Calculated properties

[r2SCAN] tetragonal MgCoNi2C [P4/mmm]: cobalt site moment = 1.42 Bohr magnetons, nickel site moment = -0.10 Bohr magnetons
[r²SCAN+rVV10] monoclinic Pb5Sn3Br16 [Cm]: ΔHf = -0.92 eV atom⁻¹
[r²SCAN+U] triclinic Ba3Ti3O8 [P-1]: Pugh's ratio B/G = 1.63, longitudinal elastic wave velocity (vl) = 6.54 km s⁻¹, transverse wave speed cT = 3.80 km s⁻¹, mean sound velocity vm = 4.22 km s⁻¹, T_Debye = 519 K, κph,min = 1.3 W m⁻¹ K⁻¹
[r²SCAN+U+rVV10] monoclinic HgWCl6 [C2/m]: average net Bader charge per Hg atom = 0.83 e, average net Bader charge per W atom = 2.15 e, average net Bader charge per Cl atom = -0.50 e
[r²SCAN+U+rVV10] rhombohedral Na2TlCrBr6 [R3]: per-atom electron population of the occupied Tl(6s) states = 1.9, VBM-referenced center of mass of the occupied Tl 6s partial DOS = -3.44 eV, per-atom electron population of the occupied Tl(6p) states = 0.9, per-atom electron population of the occupied Cr(3d) states = 4.5, VBM-referenced center of mass of the occupied Cr 3d partial DOS = -2.39 eV, per-atom electron population of the occupied Br(4p) states = 5.5
[GW (G0W0 from r²SCAN)] AgCd2InS4 [I-42m]: quasiparticle residue at the top of the valence band = 0.76, renormalisation factor Z at the conduction-band minimum = 0.80
[r2SCAN] Sc2InAl5 [Amm2]: 400–700 nm absorption cross section per volume of a sphere in water in the small-particle limit = 11 μm²/μm³, 700–1350 nm absorption cross section per volume of a sphere in water in the small-particle limit = 4.0 μm²/μm³
[r²SCAN+U] szmikite (MnSO4·H2O): conduction-band effective mass at 14° from [10−1] = 0.51 m_e, conduction-band effective mass at 7° from [101] = 0.53 m_e, effective mass of electrons along the crystallographic b axis = 0.54 m_e